{"compound": "Sc₃Zr₃RhTe₂", "space_group": "P6̄2m", "method": "r2SCAN", "unscreened plasma energy of free electrons [eV]": 2.90, "least unscreened plasma energy over polarisations [eV]": 1.76, "lowest plasmon [eV]": 16.28, "plasmonic quality −ε1/ε2 at 633 nm": 0.01, "sunlight absorbed by an opaque piece [%]": 45, "daylight through a 10 nm film [%]": 31}
{"compound": "Sr₃LaMn₂Ti₂O₁₂", "space_group": "R3̄m", "method": "r2SCAN+U", "quadrupole coupling size (Mn) [MHz]": 24.6, "highest NQR line (Mn) [MHz]": 7.33, "field gradient Vzz (Ti) [×10²¹ V/m²]": -1.67, "field gradient's asymmetry (Ti)": 0.31, "quadrupole coupling size (Ti) [MHz]": 9.95, "highest NQR line (Ti) [MHz]": 2.11}
{"compound": "Ti₄AuC₂Bi", "space_group": "P6̄m2", "method": "r2SCAN", "electrons per atom (filled shells, Bi 6s)": 1.7, "band centre from the Fermi level (filled shells, Bi 6s) [eV]": -12.07, "electrons per atom (filled shells, Bi 6p)": 3.5}
{"compound": "Ca₂Rh₂Zn₃", "space_group": "C2/m", "method": "r2SCAN", "field gradient Vzz (Ca) [×10²¹ V/m²]": -3.52, "field gradient's asymmetry (Ca)": 0.58, "quadrupole coupling size (Ca) [MHz]": 3.47, "highest NQR line (Ca) [MHz]": 0.718, "field gradient Vzz (Rh) [×10²¹ V/m²]": 6.74, "field gradient's asymmetry (Rh)": 0.65}